DFT results

r2SCAN meta-GGA gives LaThZn4 (Pmma) (2 + 2 superlattice) an enthalpy of formation of -0.33 eV per atom. r2SCAN meta-GGA gives a sheet of BiSbTe3 (remark: doubtful: it includes the strain energy of another functional's geometry) an enthalpy of formation of -0.18 eV per atom. r2SCAN meta-GGA predicts that PtPdTe2SeS (Pm) (1:1 superlattice) (remark: doubtful: it includes the strain energy of another functional's geometry) has an enthalpy of formation of -0.34 eV per atom. PET-OMat-S (machine-learned potential) gives Ga4SbPAs2 (Pc) (2 + 2 superlattice) an enthalpy of formation of -0.28 eV per atom. PBE+D3(BJ) gives a free-standing 2D crystal of SnSb2Se2Te2 an enthalpy of formation of -0.18 eV per atom. DFT (PBEsol) predicts that Ta2VN3 (P-6) has an enthalpy of formation of -1.29 eV per atom. PET-MAD-S 1.6 (machine-learned potential) gives ordered Mg2Si0.5Ge0.5 (P4/nmm) (2:2 superlattice) an enthalpy of formation of -0.28 eV per atom. SevenNet-l3i5+D3(BJ) (machine-learned potential) predicts that AgYF4 (R-3m) has an enthalpy of formation of -3.08 eV per atom. DFT (PBEsol) predicts that ordered Cs0.5Na0.5Au (P4/mmm) has an enthalpy of formation of -0.18 eV per atom. DFT-LDA gives a free-standing 2D crystal of CrPI an enthalpy of formation of 0.11 eV per atom. MACE-MPA-0 (machine-learned potential) gives Mn3Sn (P6_3/mmc) an enthalpy of formation of 0.09 eV per atom. r2SCAN meta-GGA predicts that RbLiSe2 (P63/mmc) (remark: doubtful: it includes the strain energy of another functional's geometry) has an enthalpy of formation of -0.86 eV per atom. PET-MAD-S 1.6+D3(BJ) (machine-learned potential) predicts that NaLiClI (R3m) has an enthalpy of formation of -1.86 eV per atom. r2SCAN meta-GGA predicts that FeMoCo3Pt3 (P-4m2) (1 + 1 superlattice) (remark: doubtful: it includes the strain energy of another functional's geometry) has an enthalpy of formation of -0.14 eV per atom. rev-vdW-DF2 predicts that Lu2Au2SnGe (P3m1) (2 + 2 superlattice) has an enthalpy of formation of -0.74 eV per atom. PW91 predicts that cubic cesium lead fluoride (remark: doubtful: it includes the strain energy of another functional's geometry) has an enthalpy of formation of -2.53 eV per atom. PET-OMat-S (machine-learned potential) gives HfBiZn (P4/mmm) (1:1 superlattice) (remark: doubtful: it relaxed to a cell whose proportions differ from the given one's by over 8%) an enthalpy of formation of 0.04 eV per atom. DFT (PBEsol) predicts that HgAs2 (I4_122) has an enthalpy of formation of 0.06 eV per atom. rev-vdW-DF2 predicts that Y2Ir2MgAl (Pmma) (2:2 superlattice) (remark: doubtful: it includes the strain energy of another functional's geometry) has an enthalpy of formation of -0.68 eV per atom. DFT (PBE) predicts that AlGaPSb (Pm) (1:1 superlattice) has an enthalpy of formation of -0.25 eV per atom. DFT (PBE) gives Y2TaNbO8 (P-4m2) (2:2 superlattice) an enthalpy of formation of -3.17 eV per atom. PET-OMat-S (machine-learned potential) gives L12 Fe3Pt (Pm-3m) an enthalpy of formation of -0.08 eV per atom. r2SCAN meta-GGA predicts that Cd2BiCl (P-6m2) (remark: doubtful: it includes the strain energy of another functional's geometry) has an enthalpy of formation of -0.37 eV per atom. PET-OMAD-S (machine-learned potential) predicts that Ti2Zr2SiGe (Amm2) (1:1 superlattice) has an enthalpy of formation of -0.74 eV per atom.